Computed values

Q: What does PBEsol give for ordered In0.5Al0.5Sb (space group P3m1, No. 156) (uniaxial strain ε = -0.75% along [11-20])?
A: The V/N is 31.7 Å³ per atom.

Task: estimate the PET-OMAD-S (machine-learned potential) result for ordered Si0.5Ge0.5 (space group R-3m, No. 166).
Answer: V/N 21.2 Å³ per atom

Task: estimate the LDA result for Pb2HfNbO6 (space group P4/mmm) (-3% uniaxial strain along [100]).
Answer: V/N 13.0 Å³ per atom

Task: estimate the PBE result for Bi4AlCdSr2 (space group I-4m2, No. 119) ((001) in-plane biaxial strain of -3%).
Answer: V/N 30.8 Å³ per atom